Calculated properties

theta-Al2O3, substitutional magnesium on the aluminum site next to substitutional silicon on the aluminum site (MgAl–SiAl), charge +1, spin 1/2, on the Al site with 4 O at a mean 1.77 Å and the Al site with 6 O at a mean 1.93 Å, about C1 symmetry, nucleus: Al with 4 O at 1.73 to 1.83 Å, 1.83 Å from the atom with the most spin
functional: HSE06
remark: HSE06, which gave the structure, may spread the hole too far; the isotropic part lacks core polarization
aluminum-27 A-tensor principal value closest to zero: -20.3 MHz
intermediate-magnitude principal component of A(²⁷Al): -23.9 MHz
largest-magnitude principal value of the ²⁷Al hyperfine tensor: -24.1 MHz

AlN, substitutional beryllium on the aluminum site (BeAl), charge 0, spin 1/2, about C3v symmetry, nucleus: Al with 4 N at 1.88 to 1.91 Å, 3.75 Å from the atom with the most spin, mean of 6 alike
functional: HSE06
remark: the isotropic part lacks core polarization
aluminum-27 A-tensor principal value closest to zero: -0.16 MHz
intermediate-magnitude principal component of A(²⁷Al): -1.19 MHz
largest-magnitude principal value of the ²⁷Al hyperfine tensor: -1.20 MHz